Calculated properties

When orthorhombic rubidium lithium zirconium sulfide Rb2Li2ZrS4 (space group C222) is calculated with PBEsol, the heat of formation is -1.41 eV atom⁻¹.